With revTPSS, we obtain for PdPtSi₂ (P4mm, tetragonal) (-1% uniaxial strain along [100]) a mean density of states in a window of roughly ±0.2 eV centred on EF of 0.207 states/eV per atom and a mean carrier speed at the Fermi energy of 6.930 10⁵ m/s. With OFR2, we obtain for CaMg₅GaSn (C2/c, monoclinic) a volume per atom of 24 Å³ per atom. With DFT (r2SCAN), we obtain for Ga3Al5PAs7 (Pm) (+1.6% uniaxial strain along [001]) (remark: doubtful) a conduction-band effective mass of 0.16 m_e. With DFT (r2SCAN), we obtain for CdZn₅ (Cmmm, orthorhombic) a D_calc of 7.734 g/cm^3, an average nearest-neighbor distance of 2.732 Å, a lattice parameter along the a axis of 3.976 Å, a b-axis lattice constant of 11.92 Å, a c lattice constant of 3.980 Å and a ⟨d⟩ from the Cd site to its 12 NNs of 2.851 Å. Calculations on FeMnPtAu₅ (Pmm2, orthorhombic) with DFT (r2SCAN) yield a formation energy per atom of -0.1 eV/atom. Calculations on Mg₂SnGe₂O₈ (C2/m, monoclinic) with G0W0+BSE yield a refractive index at 589 nm including excitonic effects of 1.901. With DFT (r2SCAN), we obtain for Ba₃BiAs₄ (Immm, orthorhombic) a formation energy per atom of -1.0 eV/atom. Calculations on C₂₂H₁₄N₂ (P2₁/c, monoclinic) (at 1.5 GPa) with r2SCAN+D3(BJ) yield a relative change in volume ΔV/V0 of -7.495 %.